Simulation summary

Crystal, System, Method, Remark, Result
amorphous HfO2 with 6.7×10¹⁴ OH/cm², "reaction O-H* + Hf(NMe2)4 → O-Hf(NMe2)3* + HNMe2 (Hf(NMe2)4 = tetrakis(dimethylamido)hafnium) at a full inhibitor layer of butylamine (bound by BuNH2 + OH* → C4H10N* + H2O; 4.2 per nm²), less one molecule per cell,, A = 1.19 nm², P = 10 Pa", transition-state theory on optB88-vdW//r2SCAN+rVV10, "not checked against measurements; from a constrained structure, not a true saddle; one patch of a glass that a learned potential made; the top may be a constrained point on the way into the layer; with estimated vibrations", "activation energy for reaction out of the adsorbed state from the Arrhenius equation at 250 °C 0.65 eV; log10 of the rate constant from the adsorbed state in s⁻¹ at 250 °C 1.3; base-10 logarithm of the reactive sticking coefficient, 250 °C -8.0"
InGaZnO4 with an amorphous structure, "O atom (neighbours Ga at 1.85 Å (which has 5 O), Ga at 1.89 Å (5 O), Zn at 1.92 Å (5 O); 3.03 Å from the defect) at an O vacancy holding two H (charge 0; as two H on metals; the missing O was bonded to 1 Ga and 2 Zn; nearest metals Zn at 1.5 Å, Zn at 2.7 Å, Zn at 2.8 Å, Zn at 3.5 Å and Ga at 3.5 Å)", LAK ΔSCF on r2SCAN geometries, not checked against measurements; a learned potential made the glass; the structure isn't a minimum in HSE06; includes a lasting rearrangement of the glass, core-electron binding energy shift ΔCEBE of O 1s from the O mean in the defect-free film -0.30 eV
"a-SiO2 surface, OH coverage 4.1 nm⁻²", "reaction O-H* + O-AlMeCl* → (O)2AlCl* + CH4 (later ligand exchange; following O-H* + AlMe2Cl → O-AlMeCl* + CH4; the grafted Al is bonded to one O and one OH of the surface), cell cross-section 1.45 nm² parallel to the surface", transition-state theory on HSE06-D3(BJ)//r2SCAN+rVV10, r2SCAN+rVV10 missed its lab check on barriers; one patch of a glass that a learned potential made, log10 of the rate constant in s⁻¹ at 100 °C -4.4; log10 of the rate constant in s⁻¹ at 200 °C -0.7; log10 of the rate constant in s⁻¹ at 300 °C 1.7; log10 of the rate constant in s⁻¹ at 400 °C 3.4
CH3CH2I* dissociation to CH2CH2I* + H* at the (110) surface of molybdenum, -, RPBE//rev-vdW-DF2, "the path may rise further; only an estimate, as no saddle converged; further bonds break past the saddle; the top lies below the separated reactants or products", "E_a from the adsorbed reactant 0.19 eV; E_a,app (from the gas-phase reactant) -0.37 eV"
reaction Ru(chd)(CO)3* + O* → Ru(cyclo[CH2CHCHCHCHCH])(CO)3* + OH* on Ru(0001), "chd: 1,3-cyclohexadiene", r2SCAN+rVV10//rev-vdW-DF2, this method puts whole depositions too far uphill, reaction energy at infinite separation of the adsorbed species 0.42 eV
reaction Ni(CH2CHCH)* → Ni* + CH2CHCH* on Al/Ni-terminated NiAl(110) precovered with 6.4 Al(CH3) per nm², 0.94 nm² of surface per periodic cell, harmonic transition-state theory on r2SCAN+rVV10//rev-vdW-DF2, "the same calculation in rev-vdW-DF2 missed its lab check on clean surfaces' barriers; the layer rearranges into a higher form than its reference, and a lower one may exist; an adsorbed state may be short-lived; the barrier may be far too high, as the path may not begin at the reactant's lowest pose; the saddle has no imaginary mode on a rigid slab; the barrier may be too low, as DFT didn't follow the whole path", "200 °C forward rate constant, log10(k/s⁻¹) 1.6; 300 °C forward rate constant, log10(k/s⁻¹) 3.6; 400 °C forward rate constant, log10(k/s⁻¹) 4.9; log10 of the reverse rate constant in s⁻¹ at 300 °C, per site at unit coverages -0.4"
β-N4Si3, "nitrogen-on-silicon antisite defect (NSi), charge +2, Cs symmetry, local vibrational mode: the highest of 4", RPBE at r2SCAN's lattice, -, harmonic vibrational wavenumber 1184 cm⁻¹
fragmentation of gaseous GeCl(OH)⁺ to Ge(OH)⁺ and a neutral Cl atom, -, ωB97M-V//ωB97X-D3(BJ), not checked against measurements, dissociation energy D_0 1.07 eV